DFT results

| Formula | Space group | System | Functional | Result |
|---|---|---|---|---|
| Cu5Ge | P-62m, #189 | spin-orbit: if heavy | DFT (r2SCAN) | r2SCAN square-wire resistivity ρ (w = 8 nm, T = 300 K, any SOC correction included) 11.4 micro-ohm cm |
| Ti5ON4 | Immm, #71 | - | DFT (r2SCAN) | r2SCAN square-wire resistivity ρ (w = 8 nm, T = 300 K, any SOC correction included) 31.1 micro-ohm cm; Drude momentum relaxation time of electrons at 300 K in r2SCAN, with any spin-orbit coupling correction included 3.1 fs; ρph(77 K) from Ziman's resistivity formula 3.22 micro-ohm cm; ωp (r2SCAN + SOC correction, if any) 7.24 eV; (1/ρ)(dρ/dT) of the phonon-limited resistivity at 300 K in r2SCAN with any SOC correction 0.401 % per K; resistivity anisotropy ρ_max/ρ_min (r2SCAN, with any spin-orbit correction) 1.22 |
| ScZr4N4 | I4/m, #87 | - | DFT (r2SCAN) | r2SCAN square-wire resistivity ρ (w = 8 nm, T = 300 K, any SOC correction included) 38.6 micro-ohm cm; Drude momentum relaxation time of electrons at 300 K in r2SCAN, with any spin-orbit coupling correction included 7.9 fs; phonon-limited resistivity at 77 K from the Ziman formula (r2SCAN, including any spin-orbit correction) 2.58 micro-ohm cm; ωp (r2SCAN + SOC correction, if any) 4.17 eV; relative temperature coefficient of the electron-phonon resistivity, d(ln ρ)/dT, at 300 K 0.450 % per K; resistivity anisotropy ρ_max/ρ_min (r2SCAN, with any spin-orbit correction) 1.57 |
| Ti3NbN4 | Pm-3m, #221 | - | DFT (r2SCAN) | r2SCAN square-wire resistivity ρ (w = 8 nm, T = 300 K, any SOC correction included) 30.2 micro-ohm cm; τ_Drude(300 K) 2.71 fs; phonon-limited resistivity at 77 K from the Ziman formula (r2SCAN, including any spin-orbit correction) 3.21 micro-ohm cm; intraband plasma energy at the r2SCAN level 8.38 eV; (1/ρ)(dρ/dT) of the phonon-limited resistivity at 300 K in r2SCAN with any SOC correction 0.391 % per K; resistivity anisotropy ρ_max/ρ_min (r2SCAN, with any spin-orbit correction) 1.00 |
| YPd5Al2 | I4/mmm, #139 | - | DFT (r2SCAN) | r2SCAN square-wire resistivity ρ (w = 8 nm, T = 300 K, any SOC correction included) 21.8 micro-ohm cm; τ_Drude(300 K) 32.0 fs; phonon-limited resistivity at 77 K from the Ziman formula (r2SCAN, including any spin-orbit correction) 1.47 micro-ohm cm; intraband plasma energy at the r2SCAN level 4.07 eV; (1/ρ)(dρ/dT) of the phonon-limited resistivity at 300 K in r2SCAN with any SOC correction 0.366 % per K; resistivity anisotropy ρ_max/ρ_min (r2SCAN, with any spin-orbit correction) 1.69 |
| Ti6ON2 | P-31m, #162 | spin-orbit: if heavy | DFT (r2SCAN) | r2SCAN square-wire resistivity ρ (w = 8 nm, T = 300 K, any SOC correction included) 111.8 micro-ohm cm |
| Zr2ZnC | Cmcm, #63 | - | DFT (r2SCAN) | r2SCAN square-wire resistivity ρ (w = 8 nm, T = 300 K, any SOC correction included) 38.4 micro-ohm cm; Drude momentum relaxation time of electrons at 300 K in r2SCAN, with any spin-orbit coupling correction included 12.7 fs; phonon-limited resistivity at 77 K from the Ziman formula (r2SCAN, including any spin-orbit correction) 4.43 micro-ohm cm; ωp (r2SCAN + SOC correction, if any) 3.42 eV; (1/ρ)(dρ/dT) of the phonon-limited resistivity at 300 K in r2SCAN with any SOC correction 0.402 % per K; resistivity anisotropy ρ_max/ρ_min 2.38 |
| ZrSi2 | Cmcm, #63 | - | DFT (r2SCAN) | r2SCAN square-wire resistivity ρ (w = 8 nm, T = 300 K, any SOC correction included) 32.0 micro-ohm cm; Drude momentum relaxation time of electrons at 300 K in r2SCAN, with any spin-orbit coupling correction included 20.5 fs; phonon-limited resistivity at 77 K from the Ziman formula (r2SCAN, including any spin-orbit correction) 1.39 micro-ohm cm; ωp (r2SCAN + SOC correction, if any) 3.74 eV; relative temperature coefficient of the electron-phonon resistivity, d(ln ρ)/dT, at 300 K 0.411 % per K; resistivity anisotropy ρ_max/ρ_min (r2SCAN, with any spin-orbit correction) 2.79 |
| Sc4As3S | Cmmm, #65 | - | DFT (r2SCAN) | r2SCAN square-wire resistivity ρ (w = 8 nm, T = 300 K, any SOC correction included) 32.0 micro-ohm cm; Drude momentum relaxation time of electrons at 300 K in r2SCAN, with any spin-orbit coupling correction included 19.3 fs; phonon-limited resistivity at 77 K from the Ziman formula (r2SCAN, including any spin-orbit correction) 1.59 micro-ohm cm; ωp (r2SCAN + SOC correction, if any) 3.90 eV; relative temperature coefficient of the electron-phonon resistivity, d(ln ρ)/dT, at 300 K 0.391 % per K; resistivity anisotropy ρ_max/ρ_min (r2SCAN, with any spin-orbit correction) 1.05 |
| YO | R-3m, #166 | - | DFT (r2SCAN) | r2SCAN square-wire resistivity ρ (w = 8 nm, T = 300 K, any SOC correction included) 59.9 micro-ohm cm; τ_Drude(300 K) 27.5 fs; phonon-limited resistivity at 77 K from the Ziman formula (r2SCAN, including any spin-orbit correction) 6.57 micro-ohm cm; intraband plasma energy at the r2SCAN level 2.08 eV; (1/ρ)(dρ/dT) of the phonon-limited resistivity at 300 K in r2SCAN with any SOC correction 0.372 % per K; resistivity anisotropy ρ_max/ρ_min (r2SCAN, with any spin-orbit correction) 12.33 |
| ZrNb2C2 | Immm, #71 | - | DFT (r2SCAN) | r2SCAN square-wire resistivity ρ (w = 8 nm, T = 300 K, any SOC correction included) 21.1 micro-ohm cm; Drude momentum relaxation time of electrons at 300 K in r2SCAN, with any spin-orbit coupling correction included 16.5 fs; phonon-limited resistivity at 77 K from the Ziman formula (r2SCAN, including any spin-orbit correction) 1.69 micro-ohm cm; ωp (r2SCAN + SOC correction, if any) 4.10 eV; relative temperature coefficient of the electron-phonon resistivity, d(ln ρ)/dT, at 300 K 0.443 % per K; resistivity anisotropy ρ_max/ρ_min (r2SCAN, with any spin-orbit correction) 3.60 |
| Y4GaGe3 | Pmm2, #25 | - | DFT (r2SCAN) | r2SCAN square-wire resistivity ρ (w = 8 nm, T = 300 K, any SOC correction included) 21.6 micro-ohm cm; Drude momentum relaxation time of electrons at 300 K in r2SCAN, with any spin-orbit coupling correction included 12.0 fs; ρph(77 K) from Ziman's resistivity formula 5.12 micro-ohm cm; ωp (r2SCAN + SOC correction, if any) 3.52 eV; (1/ρ)(dρ/dT) of the phonon-limited resistivity at 300 K in r2SCAN with any SOC correction 0.360 % per K; resistivity anisotropy ρ_max/ρ_min (r2SCAN, with any spin-orbit correction) 6.43 |
| TiV2C2 | R-3m | spin-orbit: if heavy | DFT (r2SCAN) | r2SCAN square-wire resistivity ρ (w = 8 nm, T = 300 K, any SOC correction included) 40.1 micro-ohm cm |
| Mg15Cd | P-6m2, #187 | - | DFT (r2SCAN) | r2SCAN square-wire resistivity ρ (w = 8 nm, T = 300 K, any SOC correction included) 18.0 micro-ohm cm; τ_Drude(300 K) 19.5 fs; phonon-limited resistivity at 77 K from the Ziman formula (r2SCAN, including any spin-orbit correction) 0.85 micro-ohm cm; intraband plasma energy at the r2SCAN level 6.25 eV; (1/ρ)(dρ/dT) of the phonon-limited resistivity at 300 K in r2SCAN with any SOC correction 0.374 % per K; resistivity anisotropy ρ_max/ρ_min (r2SCAN, with any spin-orbit correction) 1.09 |
| Zr4C3O | Cmmm, #65 | - | DFT (r2SCAN) | r2SCAN square-wire resistivity ρ (w = 8 nm, T = 300 K, any SOC correction included) 24.8 micro-ohm cm; Drude momentum relaxation time of electrons at 300 K in r2SCAN, with any spin-orbit coupling correction included 11.6 fs; phonon-limited resistivity at 77 K from the Ziman formula (r2SCAN, including any spin-orbit correction) 1.15 micro-ohm cm; ωp (r2SCAN + SOC correction, if any) 4.91 eV; (1/ρ)(dρ/dT) of the phonon-limited resistivity at 300 K in r2SCAN with any SOC correction 0.473 % per K; resistivity anisotropy ρ_max/ρ_min (r2SCAN, with any spin-orbit correction) 1.31 |
| ZrIn | P4/mmm, #123 | - | DFT (r2SCAN) | r2SCAN square-wire resistivity ρ (w = 8 nm, T = 300 K, any SOC correction included) 19.1 micro-ohm cm; Drude momentum relaxation time of electrons at 300 K in r2SCAN, with any spin-orbit coupling correction included 12.9 fs; ρph(77 K) from Ziman's resistivity formula 2.57 micro-ohm cm; ωp (r2SCAN + SOC correction, if any) 5.05 eV; (1/ρ)(dρ/dT) of the phonon-limited resistivity at 300 K in r2SCAN with any SOC correction 0.355 % per K; resistivity anisotropy ρ_max/ρ_min (r2SCAN, with any spin-orbit correction) 2.53 |
| Zn3InO4 | I-42m, #121 | - | DFT (r2SCAN) | r2SCAN square-wire resistivity ρ (w = 8 nm, T = 300 K, any SOC correction included) 71.0 micro-ohm cm; Drude momentum relaxation time of electrons at 300 K in r2SCAN, with any spin-orbit coupling correction included 10.4 fs; phonon-limited resistivity at 77 K from the Ziman formula (r2SCAN, including any spin-orbit correction) 3.98 micro-ohm cm; ωp (r2SCAN + SOC correction, if any) 3.37 eV; (1/ρ)(dρ/dT) of the phonon-limited resistivity at 300 K in r2SCAN with any SOC correction 0.412 % per K; resistivity anisotropy ρ_max/ρ_min (r2SCAN, with any spin-orbit correction) 1.19 |
| As3Se2 | R-3m, #166 | - | DFT (r2SCAN) | r2SCAN square-wire resistivity ρ (w = 8 nm, T = 300 K, any SOC correction included) 81.0 micro-ohm cm; Drude momentum relaxation time of electrons at 300 K in r2SCAN, with any spin-orbit coupling correction included 7.5 fs; phonon-limited resistivity at 77 K from the Ziman formula (r2SCAN, including any spin-orbit correction) 13.77 micro-ohm cm; ωp (r2SCAN + SOC correction, if any) 3.09 eV; (1/ρ)(dρ/dT) of the phonon-limited resistivity at 300 K in r2SCAN with any SOC correction 0.347 % per K; resistivity anisotropy ρ_max/ρ_min 1.96 |
| LaPd2 | Cmcm, #63 | - | DFT (r2SCAN) | r2SCAN square-wire resistivity ρ (w = 8 nm, T = 300 K, any SOC correction included) 41.8 micro-ohm cm; τ_Drude(300 K) 14.2 fs; phonon-limited resistivity at 77 K from the Ziman formula (r2SCAN, including any spin-orbit correction) 5.86 micro-ohm cm; intraband plasma energy at the r2SCAN level 3.57 eV; (1/ρ)(dρ/dT) of the phonon-limited resistivity at 300 K in r2SCAN with any SOC correction 0.342 % per K; resistivity anisotropy ρ_max/ρ_min (r2SCAN, with any spin-orbit correction) 2.25 |
| Zr4CN | I41md | - | DFT (r2SCAN) | r2SCAN square-wire resistivity ρ (w = 8 nm, T = 300 K, any SOC correction included) 51.7 micro-ohm cm; Drude momentum relaxation time of electrons at 300 K in r2SCAN, with any spin-orbit coupling correction included 10.5 fs; ρph(77 K) from Ziman's resistivity formula 4.56 micro-ohm cm; ωp (r2SCAN + SOC correction, if any) 3.31 eV; (1/ρ)(dρ/dT) of the phonon-limited resistivity at 300 K in r2SCAN with any SOC correction 0.411 % per K; resistivity anisotropy ρ_max/ρ_min (r2SCAN, with any spin-orbit correction) 1.22 |
| ScZnIn | P-62m, #189 | spin-orbit: if heavy | DFT (r2SCAN) | r2SCAN square-wire resistivity ρ (w = 8 nm, T = 300 K, any SOC correction included) 27.9 micro-ohm cm |
| Ti3ON3 | I-43m | - | DFT (r2SCAN) | r2SCAN square-wire resistivity ρ (w = 8 nm, T = 300 K, any SOC correction included) 181.3 micro-ohm cm; Drude momentum relaxation time of electrons at 300 K in r2SCAN, with any spin-orbit coupling correction included 8.2 fs; phonon-limited resistivity at 77 K from the Ziman formula (r2SCAN, including any spin-orbit correction) 11.60 micro-ohm cm; intraband plasma energy at the r2SCAN level 2.07 eV; (1/ρ)(dρ/dT) of the phonon-limited resistivity at 300 K in r2SCAN with any SOC correction 0.451 % per K; resistivity anisotropy ρ_max/ρ_min (r2SCAN, with any spin-orbit correction) 1.00 |
| V3Mo2Ru | Cmmm | - | DFT (r2SCAN) | r2SCAN square-wire resistivity ρ (w = 8 nm, T = 300 K, any SOC correction included) 20.1 micro-ohm cm; τ_Drude(300 K) 14.8 fs; phonon-limited resistivity at 77 K from the Ziman formula (r2SCAN, including any spin-orbit correction) 0.93 micro-ohm cm; intraband plasma energy at the r2SCAN level 5.77 eV; (1/ρ)(dρ/dT) of the phonon-limited resistivity at 300 K in r2SCAN with any SOC correction 0.393 % per K; resistivity anisotropy ρ_max/ρ_min (r2SCAN, with any spin-orbit correction) 1.01 |
| rock-salt ScS | Fm-3m, #225 | - | DFT (r2SCAN) | r2SCAN square-wire resistivity ρ (w = 8 nm, T = 300 K, any SOC correction included) 38.2 micro-ohm cm; Drude momentum relaxation time of electrons at 300 K in r2SCAN, with any spin-orbit coupling correction included 3.4 fs; phonon-limited resistivity at 77 K from the Ziman formula (r2SCAN, including any spin-orbit correction) 5.37 micro-ohm cm; ωp (r2SCAN + SOC correction, if any) 6.70 eV; (1/ρ)(dρ/dT) of the phonon-limited resistivity at 300 K in r2SCAN with any SOC correction 0.358 % per K; resistivity anisotropy ρ_max/ρ_min (r2SCAN, with any spin-orbit correction) 1.00 |
| Nb6Mo5Ru | Immm | - | DFT (r2SCAN) | r2SCAN square-wire resistivity ρ (w = 8 nm, T = 300 K, any SOC correction included) 16.0 micro-ohm cm; Drude momentum relaxation time of electrons at 300 K in r2SCAN, with any spin-orbit coupling correction included 15.4 fs; phonon-limited resistivity at 77 K from the Ziman formula (r2SCAN, including any spin-orbit correction) 0.86 micro-ohm cm; ωp (r2SCAN + SOC correction, if any) 6.50 eV; (1/ρ)(dρ/dT) of the phonon-limited resistivity at 300 K in r2SCAN with any SOC correction 0.379 % per K; resistivity anisotropy ρ_max/ρ_min (r2SCAN, with any spin-orbit correction) 1.19 |
| Ti3ZnB4 | Pmmm, #47 | - | DFT (r2SCAN) | r2SCAN square-wire resistivity ρ (w = 8 nm, T = 300 K, any SOC correction included) 30.4 micro-ohm cm; Drude momentum relaxation time of electrons at 300 K in r2SCAN, with any spin-orbit coupling correction included 35.7 fs; ρph(77 K) from Ziman's resistivity formula 0.90 micro-ohm cm; ωp (r2SCAN + SOC correction, if any) 2.85 eV; (1/ρ)(dρ/dT) of the phonon-limited resistivity at 300 K in r2SCAN with any SOC correction 0.505 % per K; resistivity anisotropy ρ_max/ρ_min (r2SCAN, with any spin-orbit correction) 2.50 |
| CaZrAs2 | R-3m, #166 | - | DFT (r2SCAN) | r2SCAN square-wire resistivity ρ (w = 8 nm, T = 300 K, any SOC correction included) 113.4 micro-ohm cm; Drude momentum relaxation time of electrons at 300 K in r2SCAN, with any spin-orbit coupling correction included 22.3 fs; ρph(77 K) from Ziman's resistivity formula 7.06 micro-ohm cm; ωp (r2SCAN + SOC correction, if any) 2.11 eV; (1/ρ)(dρ/dT) of the phonon-limited resistivity at 300 K in r2SCAN with any SOC correction 0.365 % per K; resistivity anisotropy ρ_max/ρ_min (r2SCAN, with any spin-orbit correction) 1.36 |
| Ti3GaN | Cmcm, #63 | - | DFT (r2SCAN) | r2SCAN square-wire resistivity ρ (w = 8 nm, T = 300 K, any SOC correction included) 20.6 micro-ohm cm; Drude momentum relaxation time of electrons at 300 K in r2SCAN, with any spin-orbit coupling correction included 11.7 fs; ρph(77 K) from Ziman's resistivity formula 2.72 micro-ohm cm; ωp (r2SCAN + SOC correction, if any) 3.73 eV; (1/ρ)(dρ/dT) of the phonon-limited resistivity at 300 K in r2SCAN with any SOC correction 0.410 % per K; resistivity anisotropy ρ_max/ρ_min (r2SCAN, with any spin-orbit correction) 6.72 |
| Ti3ON | R3c, #161 | - | DFT (r2SCAN) | r2SCAN square-wire resistivity ρ (w = 8 nm, T = 300 K, any SOC correction included) 78.1 micro-ohm cm; Drude momentum relaxation time of electrons at 300 K in r2SCAN, with any spin-orbit coupling correction included 7.0 fs; phonon-limited resistivity at 77 K from the Ziman formula (r2SCAN, including any spin-orbit correction) 5.22 micro-ohm cm; ωp (r2SCAN + SOC correction, if any) 3.10 eV; (1/ρ)(dρ/dT) of the phonon-limited resistivity at 300 K in r2SCAN with any SOC correction 0.433 % per K; resistivity anisotropy ρ_max/ρ_min (r2SCAN, with any spin-orbit correction) 1.19 |
| ZrNi2Zn3 | P6/mmm, #191 | - | DFT (r2SCAN) | r2SCAN square-wire resistivity ρ (w = 8 nm, T = 300 K, any SOC correction included) 25.7 micro-ohm cm; Drude momentum relaxation time of electrons at 300 K in r2SCAN, with any spin-orbit coupling correction included 8.3 fs; phonon-limited resistivity at 77 K from the Ziman formula (r2SCAN, including any spin-orbit correction) 4.98 micro-ohm cm; ωp (r2SCAN + SOC correction, if any) 4.42 eV; relative temperature coefficient of the electron-phonon resistivity, d(ln ρ)/dT, at 300 K 0.358 % per K; resistivity anisotropy ρ_max/ρ_min (r2SCAN, with any spin-orbit correction) 2.59 |
| CaScRh2 | P4/mmm | - | DFT (r2SCAN) | r2SCAN square-wire resistivity ρ (w = 8 nm, T = 300 K, any SOC correction included) 10.6 micro-ohm cm; Drude momentum relaxation time of electrons at 300 K in r2SCAN, with any spin-orbit coupling correction included 41.9 fs; phonon-limited resistivity at 77 K from the Ziman formula (r2SCAN, including any spin-orbit correction) 0.57 micro-ohm cm; ωp (r2SCAN + SOC correction, if any) 5.80 eV; (1/ρ)(dρ/dT) of the phonon-limited resistivity at 300 K in r2SCAN with any SOC correction 0.360 % per K; resistivity anisotropy ρ_max/ρ_min 1.09 |
| La3NiGa | Pmc2_1, #26 | spin-orbit: if heavy | DFT (r2SCAN) | r2SCAN square-wire resistivity ρ (w = 8 nm, T = 300 K, any SOC correction included) 262.1 micro-ohm cm |